Benchmark for rock-salt GdTe

Band gap
- calculated, DFT (r2SCAN): 0.00 eV
- calculated, DFT (PBE): 0.00 eV
- calculated, hybrid DFT (HSE06): 0.00 eV
- calculated, r2SCAN+rVV10: 0.00 eV
- measured: 0 eV (cubic, metallic, no gap)

Resistivity at 300 K
- calculated, DFT (PBEsol): 31 μΩ cm
- measured: 700 μΩ cm (cubic)